DFT results

r²SCAN predicts that ZrO2:Zn (Pca2₁, 3.12% cation-site substitution, 1.56% of O sites vacant for charge balance) ((111) film at -2% biaxial strain, one quasi-random Zr31ZnO63 cell, single domain, axis 1 the long one and 3 along the polarization as counted from fluorite) (remark: not checked against measurements) has an effective piezoelectric coefficient d33,f of a clamped film along the film normal of -4.33 pm/V.